crystal & theory & remark & result \\
\hline
amorphous Sb33S36Te31 & r²SCAN+rVV10 & a learned potential made the glass & harmonic heat capacity (500 K) 0.268 J/(g K); harmonic heat capacity (600 K) 0.270 J/(g K) \\
amorphous HfAlO$_{x}$ (Hf:Al = 63:37) & r²SCAN+rVV10 & a learned potential made the glass; this method failed its lab check; its conductivities tend to be low & Allen-Feldman thermal conductivity at 300 K 0.867 W/(m K); thermal diffusivity at 300 K 0.339 mm²/s \\
amorphous tantalum silicon oxide (Si/(Ta+Si) = 0.22) & r²SCAN+rVV10 & a learned potential made the glass; this method failed its lab check; its conductivities tend to be low & Allen-Feldman thermal conductivity (100 K) 0.343 W/(m K); Allen-Feldman thermal conductivity (150 K) 0.454 W/(m K); Allen-Feldman thermal conductivity (200 K) 0.534 W/(m K); Allen-Feldman thermal conductivity (250 K) 0.594 W/(m K); Allen-Feldman thermal conductivity (400 K) 0.704 W/(m K); Allen-Feldman thermal conductivity (500 K) 0.743 W/(m K) \\
amorphous Zr–Ti–B (77 at.% Zr, 16 at.% Ti and 7 at.% B) & r2SCAN & a learned potential made the glass; some cells are partly ordered; this method failed its lab check & total thermal conductivity (600 K) 10.1 W/(m K) \\